First-principles data

N_O with added H near the a-HfO2/a-In3GaZn2O8 interface, in the amorphous In3GaZn2O8, 6.4 Å away from interface 1 | HSE06 hybrid DFT (remark: one site in one model; includes a wider rearrangement of the stack; its depth differs with its charge; the passivant doesn't stay bonded at the defect; not checked against measurements) | binding energy relative to interstitial H 6.3 Å into amorphous In3GaZn2O8, bound positive, Fermi level at the amorphous In3GaZn2O8 valence band edge -0.71 eV | H binding energy relative to interstitial H 6.3 Å into a-In3GaZn2O8, positive if bound, EF at midgap of a-In3GaZn2O8 -0.09 eV